DFT results

PBE0-D3(BJ) run on gaseous SnF2Cl2 finished: Sn-F distance (centre to ligand) = 1.889 Å, Sn-Cl distance (centre to ligand) = 2.273 Å, intrinsic atomic orbital charge on the central Sn = 1.77 e, Bader charge on the central Sn = 2.39 e
ωB97X-D3(BJ) run on gaseous SnF2(NH2)2, name: diamidodifluorotin finished: Sn-F distance (center to ligand) = 1.913 Å, Sn-N distance (center to ligand) = 1.982 Å, F-Sn-F angle = 103 degrees, smallest F-Sn-N angle = 105 degrees, largest F-Sn-N angle = 115 degrees, N-Sn-N angle = 114 degrees
ωB97X-D3(BJ) run on gaseous SnFCl⁺, doublet, cation of: chlorofluorotin finished: Sn-F distance = 1.874 Å, Sn-Cl distance = 2.260 Å, Cl-Sn-F angle = 117 degrees
ωB97X-D3(BJ) run on gaseous SnFCl3⁻, doublet, anion of: trichlorofluorotin finished: Sn-F distance = 1.944 Å, Sn-Cl distance (center to ligand) = 2.469 Å, smallest Cl-Sn-Cl angle = 118 degrees, largest Cl-Sn-Cl angle = 120 degrees, Cl-Sn-F angle = 94 degrees
PBE0-D3(BJ) run on gaseous SnFCl3 finished: Sn-F distance (centre to ligand) = 1.894 Å, Sn-Cl distance (centre to ligand) = 2.281 Å, intrinsic atomic orbital charge on the central Sn = 1.54 e, Bader charge on the central Sn = 2.23 e
ωB97X-D3(BJ) run on gaseous SnF(OH)2⁻, singlet, anion of: fluorodihydroxotin finished: Sn-F distance = 2.036 Å, shortest Sn-O distance (center to ligand) = 2.042 Å, longest Sn-O distance (center to ligand) = 2.054 Å, smallest F-Sn-O angle = 89 degrees, largest F-Sn-O angle = 96 degrees, O-Sn-O angle = 95 degrees
ωB97X-D3(BJ) run on gaseous SnF(NH2)3⁺, doublet, cation of: triamidofluorotin finished: Sn-F distance = 1.892 Å, shortest Sn-N distance (center to ligand) = 1.953 Å, longest Sn-N distance (center to ligand) = 2.214 Å, smallest F-Sn-N angle = 88 degrees, largest F-Sn-N angle = 116 degrees, smallest N-Sn-N angle = 100 degrees
PBE0-D3(BJ) run on gaseous SnF2(OH)2 finished: Sn-F distance (centre to ligand) = 1.901 Å, Sn-O distance (centre to ligand) = 1.924 Å, intrinsic atomic orbital charge on the central Sn = 2.05 e, Bader charge on the central Sn = 2.59 e